Simulation summary

At the HSE06 on r2SCAN geometries level, interstitial Cl at the 90° Shockley partial in Si in Fd-3m (Burgers vector 1/6⟨112⟩, line along ⟨110⟩, glide plane (111), core structure: glide set, with the single-period reconstruction, one defect per 15.4 Å of line) (remark: the same calculation in r2SCAN missed its lab check; the clean core has a lower form, which was corrected for) shows a binding energy to the dislocation in charge state +1 (positive = attractive) of 1.55 eV.

According to r2SCAN+rVV10, a single Si atom adsorbed on Zn(0001) has a d_min(adatom–Zn) at the lowest-energy adsorption site of 2.43 Å, an elevation above the unadsorbed surface's outermost atom at the energetically lowest site of 1.85 Å, a QTAIM (Bader) charge at the minimum-energy site of -0.19 e and a size of the adatom's Hirshfeld spin moment at its lowest-energy binding site of 0.00 μB.

According to transition-state theory on ωB97M-V, the gas-phase reaction SrCp2 + NH3 → SrCp(NH2) + CpH (remark: not checked against measurements; the saddle lies below the separated products; the barrier from the reactants' complex may be much higher) has a log10 k_eff (s⁻¹) per molecule at 100 Pa co-reactant pressure and 200 °C of -7.9.

At the HSE06 ΔSCF on r2SCAN geometries level, a random atom in a-InGaZnO (In:Ga:Zn = 4:1:1) (free of defects) (remark: not checked against measurements; a learned potential made the glass) shows a ΔBE(O 1s) vs. the defect-free film's O mean, avg. of the 3 sites bonded to 2 In + 2 Zn of 0.07 eV, an O 1s core-level shift (CLS) averaged over the 6 sites with 3 In as bonded neighbours and referenced to the mean O binding energy in the defect-free film of -0.39 eV, a ΔBE(O 1s) vs. the defect-free film's O mean, avg. of the 4 sites bonded to 3 In + 1 Ga of 0.39 eV, a ΔBE(O 1s) vs. the defect-free film's O mean, avg. of the 12 sites bonded to 3 In + 1 Zn of -0.12 eV, an O 1s core-level shift (CLS) averaged over the 8 sites with 4 In as bonded neighbours and referenced to the mean O binding energy in the defect-free film of -0.09 eV and a mean shift in O 1s core-electron binding energy (ΔCEBE) across the 3 sites whose first coordination shell is 1 In, 1 Ga and 1 Zn, measured from the O average in the defect-free film of 0.39 eV.

According to r2SCAN molecular dynamics, one impact of a neutral 5 eV Cl atom on amorphous SiO2 with 1.4 free OH per nm² (incident along the normal, on a line that passes 0.34 Å from O 0.6 Å below the top and 1.46 Å from Si 1.2 Å below the top, slab at 0 K, depths below the host's highest atom, negative above it) (remark: the total energy wasn't well conserved; one trajectory, not a mean; a learned potential made the glass) has an E_kin of the slab at 1.3 fs of 0.00 eV, an E_kin of the slab at 13.3 fs of 0.01 eV, an E_kin of the slab at 25.3 fs of 0.05 eV, an E_kin of the slab at 35.8 fs of 1.09 eV, an E_kin of the slab at 41.8 fs of 2.32 eV and an E_kin of the slab at 71.8 fs of 2.03 eV.

According to HSE06-D3//r2SCAN+rVV10, Si2H6 adsorbed on bare wurtzite ZnO(10-10) (coverage 0.75 per nm², reacted: split into Si2H4 (on O and Zn) and 2 × H (on Zn), 2 Si-H bonds opened) (remark: not checked against measurements; other products may be lower) has a reactive adsorption energy from the gas (negative if exothermic) of -2.57 eV.

At the HISS + one-dimensional multiphonon theory with HSE06 coupling level, cobalt on the indium site in cubic In₂O₃ (on In bonded to 6 O at 2.18 Å on average, magnetization 1 μB per cell at charge +1 and 2 μB per cell at charge 0, not the lowest-energy form at charge 0) (remark: a lower electronic state was found; from an extrapolated curve; other routes probably dominate; depends on where the coupling is taken; such values missed their lab check badly, and real capture can be far faster) shows an electron capture cross section by direct multiphonon emission at room temperature for the defect in charge state +1 of 4.7e-18 cm².

According to HSE06 ΔSCF on r2SCAN+rVV10 geometries, a surface O atom (bonded to 2 H and Hf; donating an H bond to O; 0.2 Å above the adsorbate-free surface's top heavy atom) beside intact adsorbed Cr(CO)6 on (1̄11)-oriented monoclinic HfO₂ after surface hydroxylation (2.3 × 10¹⁴ terminal and 2.3 × 10¹⁴ bridging OH groups/cm²) (θ = 0.76 nm⁻²) (remark: its lab check passed, but had no case like this; a bond of the surface opens) has an O 1s core-level binding energy (CLBE, from the surface's pre-adsorption vacuum level, aligned to one measured peak) of 539.55 eV and a XPS chemical shift of O 1s from the substrate component of 4.35 eV.

According to optB88-vdW//rev-vdW-DF2, ligand dissociation Ni(CH₃N(CH₃)CH₂CHN(CH₃)CH₃)Cl₂* → NiCl₂* + CH₃N(CH₃)CH₂CHN(CH₃)CH₃* on the (111) facet of Ni (remark: this method puts whole depositions too far uphill) has a reaction energy at infinite separation of the adsorbed species of 0.08 eV.

According to r2SCAN molecular dynamics, one impact of a neutral 50 eV Ar atom on pristine (100) facet of MgO (incident along the normal, aimed at a point 0.1 Å from the highest Mg atom, on a line that passes 0.10 Å from Mg at the top and 0.09 Å from O 2.1 Å below the top, slab at 0 K, depths below the host's highest atom, negative above it) (remark: one trajectory, not a mean) has a distance from the projectile to the nearest atom at 28 fs of 1.99 Å, a distance from the projectile to the nearest atom at 69.4 fs of 2.42 Å, a distance from the projectile to the nearest atom at 112.9 fs of 2.74 Å, a distance from the projectile to the nearest atom at 148.3 fs of 2.68 Å, a distance from the projectile to the nearest atom at 165.2 fs of 3.00 Å and a distance from the projectile to the nearest atom at 200.7 fs of 4.21 Å.

At the PBEsol on HSE06 geometries level, vanadium on the silicon site neighboring sulfur on the carbon site in 4H-SiC (4H polytype, charge +2, spin 1/2, on the quasi-cubic site of C and the quasi-cubic site of Si, about Cs symmetry, nucleus: Si with 4 C at 1.86 to 1.93 Å, 2.67 Å from the atom with the most spin, mean of 2 alike) (remark: the isotropic part lacks core polarization) shows a ²⁹Si Fermi contact term of -35.5 MHz and an anisotropic ²⁹Si hyperfine constant b (A∥ = a + 2b) of -1.35 MHz.

According to DFT-HSE06, chromium on the aluminum site in wurtzite AlN in P6₃mc, hexagonal (charge +2, spin 1/2, about Cs symmetry, nucleus: Al with 4 N at 1.87 to 1.98 Å, 3.12 Å from the atom with the most spin) has a ²⁷Al C_Q of 9.32 MHz, an EFG asymmetry parameter η of 0.20, a local spin population from Voronoi analysis of 0.001 electrons and a p-orbital spin population in the atom's PAW sphere of -0.001 electrons.

At the DFT-HSE06 level, lead on the gallium site in ordered Ga₀.₇₅Al₀.₂₅P in P4̄3m, cubic (atomically ordered alloy) (remark: spin-orbit coupling matters here, and is left out; this method missed its lab check) shows a trap level E_t − E_v (+1/0) of 1.70 eV, a donor ionization energy (+1/0) of 0.59 eV, an acceptor ionization energy (0/−1) of 2.04 eV and a trap depth E_c − E_t (0/−1) of 0.25 eV.

According to r2SCAN ΔSCF on r2SCAN+rVV10 geometries, a C atom (bonded to 3 H and Hf, and to 3 Mo of the surface) of intact adsorbed Hf(MeCp)2Me(OMe) on bare Mo(110) (coverage 0.65 per nm²) (remark: its lab check passed, but had no case like this; partly dissociated, with a bond stretched by over 18%; at best metastable, as a reacted form is lower) has a C 1s binding energy (referenced to the Fermi level, calibrated to one measured line) of 284.91 eV.

According to LAK on r2SCAN geometries, β-phase Ga₂O₃ (C2/m) doped on Ga sites to Nb/(Nb + Ga) = 1.67 at.% (6.3×10²⁰ Nb atoms/cm³) (dopants: neutral and periodic, site neighbors: 6 O, lattice: undoped r2SCAN, site symmetry: m, SOC: off) (remark: not checked against measurements; dopant states pin the Fermi level, so the carrier count is an estimate) has a mean energy of the second-lowest majority-spin niobium d level in the conduction band above the valence band maximum of 4.32 eV, a lower edge of the second-lowest majority-spin Nb d resonance in the conduction band relative to the valence band maximum of 4.31 eV, a top of the second-lowest majority-spin Nb d level in the conduction band above the valence band edge of 4.33 eV, an occupancy of the second-lowest spin-majority Nb d band inside the conduction band of 0.0 % and a second-lowest majority-spin Nb d conduction-band level weight on Nb of 75 %.

According to DFT-r2SCAN, an O atom (bonded to 2 In and 1 Ga; 3.47 Å from the defect) at interstitial H (charge +1; as a hydroxyl; nearest metals Ga at 2.4 Å, In at 2.5 Å, Ga at 2.5 Å, Ga at 2.8 Å and Ga at 3.0 Å) in a-InGaZnO (In:Ga:Zn = 2:3:1) (remark: such values missed their lab check; a learned potential made the glass; includes a lasting rearrangement of the glass) has a ¹⁷O quadrupolar coupling constant C_Q of 2.44 MHz and an EFG asymmetry parameter η of 0.48.